Task: estimate the DD-PBE0 on HSE06 geometries result for Mo on In's site next to interstitial O in bixbyite In2O3 (Ia-3) (charge 0, spin 1/2, on the In site with 6 O at a mean 2.19 Å, about C1 symmetry, nucleus: In with 6 O at 2.09 to 2.20 Å, 3.89 Å from the atom with the most spin) (remark: the isotropic part lacks core polarization).
Answer: indium-115 isotropic HFC constant 68.3 MHz and axial hyperfine parameter b for indium-115 (with A∥ = a + 2b) 2.31 MHz